Computed values

With LDA, we obtain for MgZn2HgSe2Te2 in Pm an average electron effective mass of 0.05 m0.
Calculations on Cs2AgPbCl6 in Fm-3m with PBEsol yield a bulk elastic modulus of 32 GPa.